Computed values

- hexagonal InNi2Y (#194): HSE06 hybrid DFT computed energy gap 0.00 eV
- YLu2F3Br6 (C2/m), +1% uniaxial strain along [001], other dimensions held: r2SCAN-L computed energy gap 3.89 eV